DFT results

Formula & Case & Method & Remark & Result \\
\hline
α-PbO$_2$-type TiO$_2$ with 1 Zn and 2 Sb both substituting for Ti per 16 formula units & most favorable arrangement found, C2 symmetry, no external stress & r2SCAN+rVV10 & not checked against measurements; the α-PbO2-type cell's phonons weren't tested & avg. bond distance for Ti 1.942 Å; effective CN of Ti atoms 5.5; avg. bond distance for Zn 2.056 Å; effective CN of Zn atoms 5.6; avg. bond distance for Sb 1.977 Å; effective CN of Sb atoms 6 \\
rutile TiO2 with 1 Lu for Ti and 1 F for O in 16 formula units & lowest arrangement found, stress-free, space group Cm & r2SCAN+rVV10 & not checked against measurements; the rutile cell can't hold a distortion that may lower it & avg. bond distance for Ti 1.953 Å; length of the shortest bond to any titanium atom 1.799 Å; effective CN of Ti atoms 5.9; largest titanium shift from the ideal position 0.22 Å; avg. bond distance for Lu 2.121 Å; length of the shortest bond to any lutetium atom 2.106 Å \\